First-principles data

r²SCAN+rVV10 run on La-Hf-O-N glass (cation ratio La:Hf = 58:42, N/(N+O) = 0.3) (remark: a learned potential made the glass) finished: density = 7.440 g/cm³, Young's modulus = 99.9 GPa, mean coordination of the cations = 5.96, mean bond length = 2.340 Å, formation energy = -3.07 eV/atom